Computed values

r2SCAN+SOC run on PtAg3 in Pm-3m finished: DOS near EF (about ±0.4 eV) = 0.334 states/eV per atom
EAM (force field) run on Cu3Al(11-20) surface in P3m1, 5.3 Å thick film finished: surface energy σ = 1.4 J m-2
PET-OMAD-S+D3(BJ) (machine-learned potential) run on InGa2PAs2 in Cm, S_As (next to 3 Ga and 1 In), 1-in-12 replacement finished: substitutional energy = -0.7 eV
MACE-MPA-0 (machine-learned potential) run on Sr3Al2Hf3O12 in R3, neutral Hf-on-Al antisite (site 2 of 2), 40-atom cell, from the pure elements finished: defect formation energy = -1.5 eV
DFT (PBEsol) run on CrRh3(11-20) surface in P-6m2, 8.0 Å thick film finished: surface energy σ = 3.1 J m-2
DFT (PBEsol) run on ordered Sn2.5Si0.5N4 in Pm finished: mean atomic volume = 15 Å³ per atom
AM05 run on MgHgZn4Te6 in Cm, neutral Cu_i, supercell size: 36 atoms, reference: pure elements (remark: doubtful: it includes the strain energy of another functional's geometry) finished: defect formation energy = 2.1 eV
vdW-DF2 run on BiSb2Te4 in R-3m, neutral V_Bi, 28-atom supercell finished: DOS near EF (about ±0.4 eV) = 0.232 states/eV per atom
HSE06+D3(BJ) run on ZrTi2SnSe8 in C2/m finished: DOS near EF (about ±0.4 eV) = 0.115 states/eV per atom
vdW-DF-C09 run on Sr3Ir4Sn4 in I-42m, neutral Ir_Sn, 33-atom supercell finished: DOS near EF (about ±0.4 eV) = 0.457 states/eV per atom
hybrid DFT (HSE06) run on FePdP in P4/nmm, (100) surface, 7.2 Å film finished: E_vac − EF = 5.0 eV
DFT (PBEsol) run on LaAu2ZnAl in I-4m2 finished: mean atomic volume = 20 Å³ per atom
HISS+SOC run on Nb4N5(100) surface in I4/m, 13.7 Å thick film finished: DOS near EF (about ±0.2 eV) = 0.213 states/eV per atom
DFT (PBEsol) run on M'-type YbTaO4(010) surface, 16.0 Å thick film (remark: 4f levels left out) finished: ionization potential = 7.8 eV
HSE06+D3(BJ) run on Ti6Si2CF6 in P-31m finished: calculated bandgap = 0.9 eV
DFT (r2SCAN) run on ordered Mg0.2Cd0.2Zn0.6Te(100) surface in Imm2, 8.8 Å thick film finished: surface energy σ = 0.3 J m-2
HISS run on LaCuAuGe2 in I-4m2, neutral La interstitial, 25-atom cell finished: DOS near EF (about ±0.4 eV) = 0.227 states/eV per atom
v2-sregTM run on TiFe4Zn in F-43m, neutral Ti_Fe, 24-atom supercell (remark: doubtful) finished: DOS near EF (about ±0.4 eV) = 0.833 states/eV per atom, spin polarisation of the electronic states near the Fermi level = -19.06 %, net spin magnetization integrated over the cell = 21.82 μB, maximum spin magnetic moment on a single atom = 1.927 μB
DFT (PBEsol) run on Zr2MoRh in Fm-3m finished: mean atomic volume = 17 Å³ per atom
hybrid DFT (HSE06) run on RuCo2Ni2Al5 in P4mm finished: DOS near EF (about ±0.2 eV) = 0.279 states/eV per atom, spin polarisation of the electronic states near the Fermi level = -8.88 %, maximum spin magnetic moment on a single atom = 1.250 μB
hybrid DFT (HSE06) run on LaBrI2 in P21/m, (001) surface, 15.0 Å film finished: electron affinity χ = 3.5 eV
LAK run on Ta2MoIr3 in Pmc21 finished: DOS near EF (about ±0.4 eV) = 0.534 states/eV per atom
OFR2 run on Mg2Cd3STe4 in Imm2 finished: directionally averaged hole effective mass (harmonic mean) = 0.503 m_0
DFT (PBEsol) run on ordered HfTa0.25Nb0.75N2 in Pm, neutral Ta_Nb (site 1 of 3), supercell size: 32 atoms, reference: pure elements finished: defect formation energy = 0.1 eV
DFT (PBEsol) run on NaCl-type InAs(110) surface, 8.0 Å thick film finished: DOS near EF (about ±0.2 eV) = 0.416 states/eV per atom
rVV10 run on 1T-TiTe2 in P-3m1, Zn substituting for Ti, 1 in 9 finished: DOS near EF (about ±0.4 eV) = 0.556 states/eV per atom
r2SCAN+SOC run on Ta2NbCN2 in Cm, neutral V_C (next to 6 Ta), 36-atom supercell finished: DOS near EF (about ±0.4 eV) = 0.361 states/eV per atom
PET-MAD-S 1.6 (machine-learned potential) run on Ag3Te in P63/mmc, (10-10) surface, 10.7 Å film finished: surface energy σ = 0.4 J m-2
PET-OMat-S (machine-learned potential) run on Ru3Pt2Ag in Cm, (010) surface, 6.8 Å film finished: surface energy σ = 2.1 J m-2
DFT (r2SCAN) run on FrScSe2 in P63/mmc, (11-20) surface, 6.0 Å film finished: ionization potential = 3.9 eV
DFT (PBEsol) run on Pb2SnSeTe2(11-20) surface in P3m1, 11.1 Å thick film finished: electron affinity χ = 4.1 eV
hybrid DFT (HSE06) run on LaSc3Al8 in P3m1, neutral La-on-Sc antisite (next to 12 Al, 3 La and 1 Sc), 36-atom cell, from the pure elements (remark: doubtful: it includes the strain energy of another functional's geometry) finished: defect formation energy = 0.0 eV